At the r2SCAN level, InGaAl2P4 (P-4m2) shows a theoretical largest energy gap near the Fermi level of 1.830 eV and a theoretical highest occupied to lowest unoccupied eigenvalue gap of 1.830 eV.